Calculated properties

r2SCAN gives VAlEu3S7 [P6_3, no. 173] a Eu local moment of 6.47 μB and a V local moment of 1.54 μB. r2SCAN+rVV10 gives C14H18CuMo4N10O13 [P-1, no. 2] a Cu local moment of 0.69 μB.